Simulation summary

Q: What does DFT-r2SCAN give for an O atom (bonded to 1 In and 2 Ga at 1.83 to 2.07 Å) in In-Ga-Zn oxide (amorphous, 3:1:1 metal atomic ratio) (pristine structure from quench run 3) (remark: such values missed their lab check; a learned potential made the glass)?
A: The quadrupole coupling C_Q of ¹⁷O is 4.72 MHz and the field-gradient asymmetry η is 0.33.

Q: What does DFT-r2SCAN give for an O atom (bonded to 1 Ga and 2 Zn; 2.54 Å from the defect) at interstitial H (charge +1; as a hydroxyl; nearest metals Ga at 2.3 Å, In at 2.6 Å, Ga at 2.6 Å, Zn at 2.7 Å and Ga at 2.9 Å) in a-InGaZnO4 (remark: such values missed their lab check; a learned potential made the glass)?
A: The quadrupole coupling C_Q of ¹⁷O is 5.26 MHz and the field-gradient asymmetry η is 0.31.

Q: What does DFT-r2SCAN give for an O atom (bonded to 1 Ga and 2 Zn; to 1 Ga and 3 Zn without the defect; 3.17 Å from the defect) at an O vacancy holding two H (charge 0; as two H on metals; the missing O was bonded to 1 Ga and 3 Zn; nearest metals Zn at 1.6 Å, Ga at 1.9 Å, Zn at 1.9 Å, Zn at 3.0 Å and Zn at 3.2 Å) in amorphous Ga-Zn mixed oxide with a molar Ga-to-Zn ratio of 1:2 (remark: such values missed their lab check; a learned potential made the glass)?
A: The quadrupole coupling C_Q of ¹⁷O is 3.10 MHz and the field-gradient asymmetry η is 0.68.

Q: What does DFT-r2SCAN give for an O atom (bonded to 4 In at 2.15 to 2.30 Å) in amorphous In-Ga-Zn oxide (In:Ga:Zn = 3:1:2) (defect-free, quenched sample 4) (remark: such values missed their lab check; a learned potential made the glass)?
A: The quadrupole coupling C_Q of ¹⁷O is -1.60 MHz and the field-gradient asymmetry η is 0.65.

Q: What does HSE06 on r2SCAN geometries give for an O atom (bonded to 2 In and 2 Zn at 1.91 to 2.30 Å) in In-Ga-Zn oxide (amorphous, 1:1:2 metal atomic ratio) (pristine structure from quench run 6) (remark: such values missed their lab check; a learned potential made the glass)?
A: The quadrupole coupling C_Q of ¹⁷O is -1.98 MHz.

Q: What does LAK on r2SCAN geometries give for an O atom (bonded to 1 In and 2 Ga; 3.61 Å from the defect) at interstitial H (charge +1; as a hydroxyl; nearest metals In at 2.5 Å, In at 2.7 Å, In at 2.7 Å, In at 2.9 Å and In at 3.0 Å) in amorphous In-Ga mixed oxide with a molar In-to-Ga ratio of 3:1 (remark: such values missed their lab check; a learned potential made the glass; includes a lasting rearrangement of the glass)?
A: The quadrupole coupling C_Q of ¹⁷O is -4.71 MHz.

Task: estimate the HSE06 on r2SCAN geometries result for an O atom (bonded to 1 In, 1 Ga and 1 Zn; 3.52 Å from the defect) at interstitial H (charge -1; as a hydroxyl; nearest metals Ga at 2.5 Å, Zn at 2.7 Å, In at 2.7 Å, Zn at 3.1 Å and In at 3.2 Å) in In-Ga-Zn oxide (amorphous, 4:1:1 metal atomic ratio) (remark: such values missed their lab check; a learned potential made the glass; it may ionize in a larger cell; metals trap two of the electrons, and in HSE06 such forms are almost never as stable as charge +1).
Answer: quadrupole coupling C_Q of ¹⁷O 4.05 MHz

Q: What does LAK on r2SCAN geometries give for an O atom (bonded to 4 In at 2.12 to 2.32 Å) in a-In2O3 (pristine structure from quench run 2) (remark: such values missed their lab check; a learned potential made the glass)?
A: The quadrupole coupling C_Q of ¹⁷O is -1.37 MHz.